Simulation summary

According to HSE06, F on O's site in amorphous InGaZnO4 (cooled at 270 K/ps) (at an O site originally bonded to Ga at 1.84 Å, Zn at 1.98 Å, Zn at 2.15 Å, In at 2.20 Å) (remark: a learned potential made the glass; not checked against measurements; one site in one model) has a Fermi level, counted upwards from the conduction band minimum, at which the ion takes two electrons and parts into a neutral O vacancy and a distant ion (charge +1) of 0.49 eV.